Calculations on FrLi3S2 (P-3m1) (+2% biaxial strain in the (10-10) plane) with PBEsol+SOC yield a strain energy E_s of 0.679 meV/atom and a half-trace of the in-plane stress tensor (compression negative) of 0.221 GPa.

With r2SCAN, we obtain for SrClBr (R-3m) (-0.5% isotropic strain within the (11-20) plane) a strain energy E_s of 0.223 meV/atom and a half-trace of the in-plane stress tensor (compression negative) of -0.231 GPa.

With AM05, we obtain for NiAs-type barium oxide (P6_3/mmc) (+2% isotropic strain within the (10-10) plane) a strain energy E_s of 6.896 meV/atom and a half-trace of the in-plane stress tensor (compression negative) of 2.660 GPa.

Calculations on CoZr2Si2 (C2/m) (uniaxial strain ∥ [010]: +1.6%) with PET-MAD-S 1.6 (machine-learned potential) yield a strain energy E_s of 1.887 meV/atom and a uniaxial stress (tension positive) of 2.402 GPa.

With SevenNet-l3i5+D3(BJ) (machine-learned potential), we obtain for Zn3S2Se (R3m) (+1.5% isotropic strain within the (0001) plane) a strain energy E_s of 3.802 meV/atom and a half-trace of the in-plane stress tensor (compression negative) of 1.932 GPa.

Calculations on cesium hexafluoroaurate (R-3) (-3% isotropic strain within the (10-10) plane) with vdW-DF-C09 yield a strain energy E_s of 6.340 meV/atom and a half-trace of the in-plane stress tensor (compression negative) of -2.230 GPa.

With PET-MAD-S 1.6 (machine-learned potential), we obtain for BaSiF6 (Fm-3m) (+1.5% biaxial strain in the (001) plane) a strain energy E_s of 3.386 meV/atom and a half-trace of the in-plane stress tensor (compression negative) of 1.717 GPa.

With PBEsol, we obtain for Zn3CdMgS5 (R3m) (-1% isotropic strain within the (0001) plane) a strain energy E_s of 1.667 meV/atom and a half-trace of the in-plane stress tensor (compression negative) of -1.290 GPa.

Calculations on full-Heusler AlFe2Nb ((110)-plane biaxial strain: +2%, cell clamped out of plane) with r2SCAN yield a strain energy E_s of 15.96 meV/atom and a half-trace of the in-plane stress tensor (compression negative) of 10.01 GPa.

Calculations on wurtzite CdS (P63mc) (-2.25% uniaxial strain along [1-100], other dimensions held) with Stillinger-Weber (force field) yield a strain energy E_s of 4.787 meV/atom and a uniaxial stress (tension positive) of -2.782 GPa.

With GFN1-xTB (tight binding), we obtain for ordered Ge0.375Si0.625 (R3m) (uniaxial strain ∥ [0001]: -1.6%) a strain energy E_s of 2.395 meV/atom and a uniaxial stress (tension positive) of -2.088 GPa.

Calculations on zinc-blende magnesium telluride (-3% isotropic strain within the (111) plane) with PBEsol yield a strain energy E_s of 11.90 meV/atom and a half-trace of the in-plane stress tensor (compression negative) of -1.942 GPa.

Calculations on MgSiO3 (C2/m) (+0.8% biaxial strain in the (001) plane) with rigid-ion Morse (force field) yield a strain energy E_s of 1.216 meV/atom and a half-trace of the in-plane stress tensor (compression negative) of 2.361 GPa.

With mBEEF, we obtain for YAlO3 (Pnma) (-1.6% biaxial strain in the (001) plane) a strain energy E_s of 6.706 meV/atom and a half-trace of the in-plane stress tensor (compression negative) of -6.337 GPa.

With PBEsol, we obtain for ZnCu2SiS2Te2 (C2) (-0.75% isotropic strain within the (001) plane) a strain energy E_s of 0.828 meV/atom and a half-trace of the in-plane stress tensor (compression negative) of -0.832 GPa.

With LDA, we obtain for AlAsSiSe (P3m1) (uniaxial strain ∥ [11-20]: +1%) a strain energy E_s of 0.715 meV/atom and a uniaxial stress (tension positive) of 0.994 GPa.

Calculations on MoScN3 (Ama2) (+1.5% isotropic strain within the (100) plane) with MACE-MPA-0 (machine-learned potential) yield a strain energy E_s of 2.662 meV/atom and a half-trace of the in-plane stress tensor (compression negative) of 2.070 GPa.

Calculations on GaAl2B2P5 (Cm) (uniaxial strain ∥ [010]: +4.5%) with LDA yield a strain energy E_s of 17.06 meV/atom and a uniaxial stress (tension positive) of 7.302 GPa.

With OFR2, we obtain for tetragonal silver cadmium iodide (I-42m) (-2.4% isotropic strain within the (100) plane) a strain energy E_s of 2.606 meV/atom and a half-trace of the in-plane stress tensor (compression negative) of -0.437 GPa.

With r2SCAN, we obtain for Ga2Cu2SeTe3 (C2) ((001)-plane biaxial strain: -3.6%, cell clamped out of plane) a strain energy E_s of 30.61 meV/atom and a half-trace of the in-plane stress tensor (compression negative) of -5.714 GPa.

Calculations on ScCuS2 (I-42d) (under +3.38% shear between [001] and [110]) with r2SCAN yield a strain energy E_s of 1.554 meV/atom and a shearing stress of 0.705 GPa.

Calculations on SrMg2Bi2 (I4/mmm) (+2% biaxial strain in the (001) plane) with r2SCAN yield a strain energy E_s of 5.947 meV/atom and a half-trace of the in-plane stress tensor (compression negative) of 1.474 GPa.

Calculations on CdMgSTe (Pmm2) (-1.5% isotropic strain within the (001) plane) with PBEsol yield a strain energy E_s of 1.773 meV/atom and a half-trace of the in-plane stress tensor (compression negative) of -0.661 GPa.

With rigid-ion Morse (force field), we obtain for calcium magnesium oxide (Pmmn) (+2.4% isotropic strain within the (001) plane) a strain energy E_s of 10.31 meV/atom and a half-trace of the in-plane stress tensor (compression negative) of 5.691 GPa.

With PET-MAD-S 1.6 (machine-learned potential), we obtain for CuTlTe2 (I-42d) (-1.5% biaxial strain in the (001) plane, other dimensions held) a strain energy E_s of 4.452 meV/atom and a half-trace of the in-plane stress tensor (compression negative) of -1.567 GPa.

With PET-MAD-S 1.6 (machine-learned potential), we obtain for CdZn3S3Te (P3m1) (+1.5% uniaxial strain along [1-100], other dimensions held) a strain energy E_s of 1.463 meV/atom and a uniaxial stress (tension positive) of 1.358 GPa.

With LDA, we obtain for thallium hexafluorophosphate (R-3m) (+1.6% isotropic strain within the (0001) plane) a strain energy E_s of 1.146 meV/atom and a half-trace of the in-plane stress tensor (compression negative) of 0.981 GPa.

With PET-OMat-S (machine-learned potential), we obtain for LuCuSi (P63mc) (+3% biaxial strain in the (0001) plane, other dimensions held) a strain energy E_s of 23.75 meV/atom and a half-trace of the in-plane stress tensor (compression negative) of 6.917 GPa.

Calculations on chalcopyrite AgAlS2 (I-42d) (+2% uniaxial strain along [001], other dimensions held) with r2SCAN yield a strain energy E_s of 2.167 meV/atom and a uniaxial stress (tension positive) of 1.625 GPa.

With rSCAN, we obtain for BeZnS2 (P-4m2) (+1.5% biaxial strain in the (001) plane) a strain energy E_s of 2.838 meV/atom and a half-trace of the in-plane stress tensor (compression negative) of 1.827 GPa.

With r²SCAN+rVV10, we obtain for Ruddlesden-Popper Sr2TiO4 (I4/mmm) (+1.5% shear strain between [100] and [001]) a strain energy E_s of 0.690 meV/atom and a shearing stress of 1.095 GPa.

Calculations on sphalerite (zinc sulfide) (uniaxial strain ∥ [001]: +2%) with PBEsol yield a strain energy E_s of 1.360 meV/atom and a uniaxial stress (tension positive) of 1.214 GPa.